Computed values

DFT-r2SCAN predicts that Heusler Rh2MnAl has a mean E_vac for a set of vacancies of 1.79 eV.
DFT-r2SCAN predicts that TcFe3Al2 in Cmmm has a mean E_vac for a set of vacancies of 1.26 eV.
DFT-r2SCAN predicts that YPd2Ge in Pnma has a mean E_vac for a set of vacancies of 1.37 eV.
DFT-r2SCAN predicts that Fe4Co5 in I4/mmm has a mean E_vac for a set of vacancies of 1.99 eV.
DFT-r2SCAN predicts that LaAl3Ge3 in R-3 has a mean E_vac for a set of vacancies of 2.23 eV.
DFT-r2SCAN gives HoU2Ni9 in R-3m a mean E_vac for a set of vacancies of 1.08 eV.
DFT-r2SCAN gives C40 TiSi2 a mean E_vac for a set of vacancies of 2.55 eV.
DFT-r2SCAN gives LaIr4Ge6 in I-42m a mean E_vac for a set of vacancies of 0.65 eV.
DFT-r2SCAN predicts that Sc6Pd7Al16 in Fm-3m has a mean E_vac for a set of vacancies of 1.27 eV.
DFT-r2SCAN gives Zr4FeCo in I422 a mean E_vac for a set of vacancies of 2.44 eV.
DFT-r2SCAN predicts that YCoNi in Imma has a mean E_vac for a set of vacancies of 1.18 eV.
DFT-r2SCAN predicts that PuOsSi in Pnma has a mean E_vac for a set of vacancies of 1.97 eV.